When LaNi (space group Cmcm) (r2SCAN structure, axes a < c < b) is calculated with r2SCAN, the ⟨v_F⟩ is 4.87 ×10⁵ m/s.

We ran r²SCAN+rVV10 on the band of the bend of OH bonded to two Hf (one mode per cell) at the reacting site after the step OH* + CF3COOH → O2CCF3* + H2O on hydroxylated (-111) surface of monoclinic HfO2 with 2.3 terminal OH/nm² and 2.3 bridging OH/nm² (1.3 nm² supercell) (remark: such values missed their lab check in r2SCAN+rVV10; the product may have lower forms) and found that its wave number (harmonic) is 769 cm-1 and its ω_harm (D in place of H) is 575 cm-1.

We ran r²SCAN+rVV10 on La-doped, O-deficient tetragonal Hf0.5Zr0.5O2 (P42/nmc) with La on 6.25% of cation sites and compensating vacancies on 1.56% of O sites (in-plane lattice fixed to the polar phase's (111) plane at +3% biaxial strain, most stable orientation of this phase, one Hf15Zr15La2O63 special quasirandom structure) (remark: the tetragonal cell is distorted, and is tetragonal only on average) and found that its CN_eff(La) is 7.0, its average bond length of La is 2.431 Å, its CN_eff(Hf) is 6.4, its average bond length of Hf is 2.132 Å, its CN_eff(Zr) is 6.5 and its average bond length of Zr is 2.159 Å.

When the reaction BH3(g) → BH2* + H* (dissociative adsorption) at two neighbouring rebonded atoms at a step's foot (bare Si and bare Si) on clean Si(001)-2×1 with rebonded SB steps (4.73 nm² cell) is calculated with rev-vdW-DF2//r²SCAN+rVV10 (remark: not checked against measurements; other bonds change too; the steps were kept buckled, though a level form with spins is lower in some methods), the binding energy before reaction (negative if bound) is -1.46 eV.

When the reaction MoO2(acac)2 → C10H13MoO6* + H* (by C-H scission; MoO2(acac)2 = bis(acetylacetonato)dioxomolybdenum) at a full inhibitor layer of (dimethylamino)trimethylsilane (bound by SiMe3(NMe2) → SiC5H14N* + ½ H2; 2.0 per nm²) on bare Mo(110) (1.54 nm² cell) is calculated with rev-vdW-DF2//r²SCAN+rVV10 (remark: not checked against measurements; the inhibitors move aside, over an unknown barrier), the ΔE_r for forming the adsorbed products from the non-interacting reactants is -4.58 eV.

We ran r²SCAN+rVV10 on tetrakis(dimethylamido)hafnium adsorbed on a full inhibitor layer of bis(dimethylamino)dimethylsilane (bound by SiMe2(NMe2)2 + H* → SiC4H12N* + C2H7N; 1.4 per nm²) on Cu2O(100) with 5.6 bridging OH per 100 Å² (model for the native oxide on copper) (1.43 nm² surface unit cell) (remark: not checked against measurements) and found that its molecular adsorption energy (negative if bound) is -1.03 eV.

We ran rev-vdW-DF2 on cyclo[CCCHCHCHCH] adsorbed on Ru(0001) (remark: this method missed its lab check) and found that its ΔE_form (ref. CH4(g) and H2(g)) is 5.86 eV.

We ran HSE06-D3(BJ)//r²SCAN+rVV10 on the reaction Zr* + 4 F* + PMe3(g) → Zr vacancy + ZrF4(PMe3)(g) at a top Zr atom (originally bonded to already come out onto the surface, 6.4 Å from its site, and has 6 F) on fluorinated monoclinic ZrO2(-111), with 18.0 F per nm² (in a rebuilt form of the surface, 1.33 nm² cell) (remark: not checked against measurements; the surface has many rebuilt forms, and lower ones may exist; the surface is metastable, as it has a lower form) and found that its overall energy of reaction per atom etched is 1.55 eV.

When SiMe2Cl2 adsorbed on α-quartz SiO2(0001) with 9.7 geminal silanols per nm² (molecular adsorption, coverage 0.70 nm⁻²) is calculated with r²SCAN+rVV10, the surface deformation energy is 0.01 eV, the adsorbate deformation energy is 0.00 eV, the interaction energy of the deformed adsorbate and surface is -0.40 eV and the E_ads,nl (nonlocal dispersion part of the adsorption energy) is -0.25 eV.

We ran r²SCAN+rVV10 on tetragonal (P42/nmc) ZrO2 with Ti on 9.38% of the cation sites (stress-free, one quasi-random Zr29Ti3O64 cell) and found that its CN_eff(Ti) is 4.3, its average bond length of Ti is 1.886 Å, its CN_eff(Zr) is 6.5, its average bond length of Zr is 2.145 Å, its CN_eff(O) is 3.1 and its average bond length of O is 2.114 Å.

When electron-impact cracking of CHF2Br gas to CF2Br⁺ + H + 2e⁻ is calculated with ωB97M-V//ωB97X-D3(BJ), the thermodynamic threshold energy at 0 K is 12.53 eV.

We ran r²SCAN+rVV10 on Hf-doped wurtzite AlN with Hf on 6.25% of cation sites and charge-compensating vacancies on 2.08% of cation sites (fully relaxed Al44Hf3N48 supercell, one special quasi-random structure) and found that its c-axis longitudinal speed of sound under open-circuit conditions is 9.62 km s⁻¹.

We ran B2GP-PLYP-D3(BJ)//ωB97X-D3(BJ) on electron-impact cracking of MoF2(NH2) gas to MoF(NH2)⁺ + F + 2e⁻ (remark: not checked against measurements) and found that its thermodynamic threshold energy at 0 K is 13.20 eV.

When a polar o-phase (Pca21) Hf0.5Zr0.5O2 (001) film with 6 layers of metal ions and vacuum on both sides (polar axis c, Hf and Zr in alternate planes, at -3% biaxial strain, with 1 × (OH⁻ added on the positive face and H⁺ added on the negative face) per 25 Å² cell) is calculated with r²SCAN+rVV10 (remark: not checked against measurements; sensitive to the arrangement of H; the k-mesh can miss a band edge), the E_ea relative to the bulk conduction-band edge (positively polarised face) is 2.15 eV and the electron affinity from the bulk CBM at the negative polar surface is 2.78 eV.

We ran DD-r²SCAN on interstitial Co (Co(i)) in corundum (alumina) (total magnetic moment 2 μB for q = +3 and 3 μB for q = +2, metastable configuration at q = +3) (remark: a lower electronic state was found; such values missed their lab check) and found that its Franck–Condon shift d_FC in charge state +3, from the geometry of charge state +2 is 1.44 eV, its S (q = +3, from the q = +2 geometry) is 18, its effective phonon energy ħΩ in charge state +3, along the +3/+2 configuration coordinate is 74 meV, its Franck–Condon shift d_FC in charge state +2, from the geometry of charge state +3 is 1.60 eV, its S (q = +2, from the q = +3 geometry) is 20 and its effective phonon energy ħΩ in charge state +2, along the +3/+2 configuration coordinate is 75 meV.

We ran RPBE + dilute-defect thermodynamics on hafnium disilicide (space group Cmcm) (Si excess of 0.2 at.%) (remark: the same calculation in r2SCAN missed its lab check on diffusion in compounds; a lower path may exist) and found that its effective diffusion activation energy, Hf vacancy mechanism, c direction, 300 °C, including vacancy formation and migration is 5.12 eV, its effective activation energy for diffusion along c via the Si antisite-vacancy pair at 300 °C (formation + migration) is 3.99 eV, its Q_eff for c-axis diffusion via divacancies at 300 °C, E_f + E_m is 3.18 eV and its effective diffusion activation energy, interstitial Hf, c direction, 300 °C, including formation and migration contributions is 7.58 eV.

When H-decorated Σ5 (210)[001] symmetric tilt GB in face-centred cubic Cu (areal solute density 1.17 atoms/nm²) is calculated with RPBE (remark: the same calculation in r2SCAN missed its lab check), the ΔE_seg of the lowest-energy segregation site vs. the most stable bulk Cu site (negative = favourable) is -0.21 eV.

When the reaction MoCl5 → MoCl4* + Cl* at a full inhibitor layer of butyltrihydroxysilane (bound by Si(nBu)(OH)3 → SiC4H11O3* + ½ H2; 5.6 per nm²), less one molecule per cell, on bare TiN(100) (1.78 nm² cell) is calculated with r²SCAN+rVV10 (remark: not checked against measurements; an unconfirmed saddle; the adsorbed precursor is ionized, so this holds only at about one per cell), the activation barrier relative to the adsorbed state is 0.19 eV.

We ran harmonic transition-state theory on RPBE//rev-vdW-DF2 on the reaction Si2* → 2 Si* on Al/Rh-terminated RhAl(110) and found that its log10 of the reverse rate constant in s⁻¹ at 300 °C, per site at unit coverages is 11.5.

We ran r²SCAN ΔSCF on r²SCAN+rVV10 geometries on a C atom (in C4H10Al; bonded to 3 H and C; C-C 1.53 Å) of reacted AlEt3 (split into C4H10Al (on O) and C2H5 (on Ga)) on bare amorphous InGaZnO4 (coverage 0.86 per nm²) (remark: its lab check passed, but had no case like this; one small patch, and a learned potential made the glass; other products may be lower) and found that its C 1s XPS binding energy referred to the vacuum level of the surface before adsorption and calibrated to a single measured peak is 289.64 eV.

We ran r²SCAN+rVV10 on an antiparallel-stacked heterobilayer of PtS2 atop H-phase MoTe2 with the stacking sequence AbA BaC (stacking sequence read from the bottom up, capital letters denote anions, lattice-matched by strain) (remark: not checked against measurements) and found that its valence-band maximum (VBM) at K vs. vacuum above the slab is -5.346 eV, its share of the VBM partial charge density in layer 1 from the bottom is 99 %, its share of the VBM partial charge density in layer 2 from the bottom is 1 %, its E_C − E_vac,top at 0.70 of the Γ→K path is -4.676 eV, its proportion of the conduction-band-edge state localised in layer 1 from the bottom is 7 % and its proportion of the conduction-band-edge state localised in layer 2 from the bottom is 93 %.

When a neutral Cu atom interacting with a neutral Hg atom in vacuum (pair energy minus the sum of the isolated-atom energies, lowest state found) is calculated with scalar-relativistic ωB97M-V (remark: not checked against measurements), the V(r = 1.4 Å) is 32.11 eV, the V(r = 1.5 Å) is 20.47 eV, the V(r = 1.6 Å) is 12.92 eV, the V(r = 1.8 Å) is 4.834 eV, the V(r = 2 Å) is 1.480 eV and the V(r = 2.2 Å) is 0.163 eV.

We ran ωB97X-D3(BJ) on the gas-phase protolysis CrO2Cl2 + HCOOH → CrO2(HCOO)Cl + HCl and found that its S(TS) − S(separated reactants) at 298 K and 1 bar on the singlet spin surface is -174.1 J/(mol K) and its ZPE(TS) − ΣZPE(isolated reactants) for the singlet path is -8.1 kJ mol⁻¹.

We ran B2GP-PLYP-D3(BJ)//ωB97X-D3(BJ) on the gas-phase ion-pair formation e⁻ + BCl(OH2) → BCl⁻ + H2O⁺ + e⁻ (remark: not checked against measurements) and found that its thermodynamic threshold energy at 0 K is 12.66 eV.